Computed values

Within RPBE on PBEsol geometries, Si_W at the 1/2⟨111⟩ screw dislocation in W (tungsten) [Im-3m] (slip vector 1/2⟨111⟩, line sense along ⟨111⟩, one defect per 8.2 Å of dislocation length) (remark: the same calculation in r2SCAN missed its lab check) is found to have a binding energy to the dislocation (positive if they attract) of 0.81 eV. Al on Ir's site at the 1/2⟨110⟩ 60° dislocation in Ir [Fm-3m] (Burgers vector 1/2⟨110⟩, line along ⟨110⟩, glide plane (111), one defect per 8.1 Å of line) was studied in r2SCAN on PBEsol geometries (remark: this method missed its lab check in other metals), where its binding energy to the dislocation (positive if they attract) equals 0.40 eV. Interstitial silver atom at a 30° Shockley partial dislocation in Si (silicon) [Fd-3m] (Burgers vector 1/6⟨112⟩, line along ⟨110⟩, glide plane (111), core structure: glide set, with its core atoms paired along the line, one defect per 15.4 Å of line) was studied in r2SCAN (remark: this method missed its lab check), where its binding energy to the dislocation (positive if they attract, charge +1) equals 1.33 eV. B_Ge at the 30° Shockley partial in Ge (germanium) [Fd-3m] (Burgers vector 1/6⟨112⟩, line along ⟨110⟩, glide plane (111), core structure: glide set, with its core atoms paired along the line, one defect per 16.1 Å of line) was studied in r2SCAN (remark: this method missed its lab check in Si), where its binding energy to the dislocation (positive if they attract, Fermi level 0.09 eV above the valence band) equals 0.24 eV and its binding energy to the dislocation (positive if they attract, Fermi level 0.23 eV above the valence band) equals 0.24 eV.